Simulation summary

r2SCAN run on KCu3S2 (C2/m) finished: shear modulus = 21.6 GPa, Young's modulus = 56.7 GPa, Poisson ratio = 0.31, density = 4.58 g/cm³, hydrostatic bulk modulus = 49.0 GPa, universal anisotropy index = 1.4; vs expt.: density 4.46 g/cm³ (CsAg3S2 type, X-ray density, X-ray diffraction)